{"formula": "Zr(NEtMe)4 adsorbed on amorphous SiO2 with 4.1 OH per nm²", "case": "coverage 0.69 per nm², reacted: ZrC12H34N4 (with H2 from the surface, on O)", "xc": "RPBE-D3//r2SCAN+rVV10", "remark": "the same calculation in r2SCAN+rVV10 missed its lab check; one small patch, and a learned potential made the glass; the surface is metastable, as it has a lower form; other products may be lower", "reactive adsorption energy from the gas (negative if exothermic) [eV]": -3.33}
{"formula": "C2H4 on H-terminated Si(110), all top-layer Si dangling bonds capped by H", "case": "coverage 0.80 per nm², reacted: C2H5 (with H from the surface, on Si)", "xc": "ωB97M-V//r2SCAN+rVV10", "remark": "not checked against measurements; other products may be lower", "reactive adsorption energy from the gas (negative if exothermic) [eV]": -1.54}
{"formula": "MeCHO adsorbed on hydroxylated anatase TiO2(001), with 4.7 terminal OH per nm²", "case": "coverage 0.78 per nm², reacted: C2H5O2 (with OH from the surface, on Ti)", "xc": "rev-vdW-DF2//r2SCAN+rVV10", "remark": "not checked against measurements; the real surface's reconstruction is left out; other products may be lower", "reactive adsorption energy from the gas (negative if exothermic) [eV]": -0.79}
{"formula": "EtOH adsorbed on bare bixbyite Y2O3(111)", "case": "coverage 0.52 per nm², reacted: split into C2H5O (on Y) and H (on O), 1 O-H bond opened", "xc": "ωB97M-V//r2SCAN+rVV10", "remark": "other products may be lower", "reactive adsorption energy from the gas (negative if exothermic) [eV]": -2.73}